Simulation summary

| crystal | symmetry | case | method | electron affinity [eV] |
|---|---|---|---|---|
| Pb2SSe | Pmmn | (100) surface, 8.6 Å film | WC | 3.50 |